Simulation summary

TiCoGe in F-43m
functional: r²SCAN
formation energy: -0.5 eV/atom